Simulation summary

clean Ru(0001), band of the symmetric C-H stretch of CH2 bonded to N and Ru (mixed with the symmetric C-H stretch of CH3 bonded to N; one mode per cell) at the reacting site after the step NMe2* → MeN=CH2* + H* (earlier: NMe2 is adsorbed alone), computational cell 1.0 nm² in area / DFT-PBEsol (remark: such values missed their lab check in r2SCAN+rVV10; the product may have lower forms) / harmonic frequency: 2873 1/cm
orthorhombic CaIn$_{4}$Ni (#63) / r2SCAN + SOC (remark: not checked against measurements) / total Fermi surface area, summed over both spins: 18.7 Å⁻² / average Fermi velocity: 8.45 ×10⁵ m/s / density of states at the Fermi level: 0.334 states/(eV atom)
NiAl bicrystal (CsCl structure type) with Ni atoms replaced by Zn at its Σ9 (221)[1$\bar{1}$0] symmetric tilt boundary, GB solute coverage = 1.35 atoms nm⁻² / PBEsol + Landauer transport (remark: the same calculation in r2SCAN missed its lab check on pure metals' clean boundaries; a lower structure may exist; may not be converged) / additional specific resistance due to the solute: -0.060 fΩ m² / areal resistance: 1.00 fΩ m² / mean electron reflectivity: 51.6 % / area-normalized Landauer conductance: 0.5147 ×10¹⁵ S/m²
cubic trimolybdenum silicide (Mo$_{3}$Si) (#223), vacancy-mediated chromium diffusion, substitutional on the Mo site, paired with V_Mo / RPBE on r2SCAN geometries (remark: not checked against measurements; activation energies built on it missed their lab check) / migration barrier in all three dimensions: 2.43 eV / E$_{saddle}$,max (solute hops) − E$_{min}$ (solute–vacancy pair): 2.43 eV